{"formula": "the aqueous equilibrium [SiF4(OH)2]²⁻ + HF ⇌ [SiF5(OH)]²⁻ + H2O", "xc": "DLPNO-CCSD(T)/CBS//B3LYP-D4 plus ωB97M-V/SMD solvation with no outer waters", "remark": "not checked against measurements, and ωB97M-V/SMD's mean absolute error on binding constants is 8.1 log units", "log10(K_eq) at T = 25 °C": 11.9}